According to DD-RSH-CAM, an Ir$_\text{Zn}$ center in zinc-blende ZnS has a d$_{min}$(Ir–S), q = +2 of 2.23 angstrom, an Ir off-site displacement, q = +2 of 0.08 angstrom, a d$_{min}$(Ir–S), q = +1 of 2.27 angstrom, an Ir off-site displacement, q = +1 of 0.01 angstrom, a d$_{min}$(Ir–S), q = 0 of 2.36 angstrom and an Ir off-site displacement, q = 0 of 0.01 angstrom.